Simulation summary

With RPBE, we obtain for interstitial C at the asymmetric 52.2° grain boundary (3 -4 0)/(2 -11 10) (Σ75) in fcc Cu (site ranked 3 of 70 from the most stable by a learned potential, 1.04 solute atoms per nm²) (remark: not checked against measurements; may depend on the cell's size) an energy of segregation from the most favorable bulk Cu site (negative for exothermic segregation) of -0.54 eV.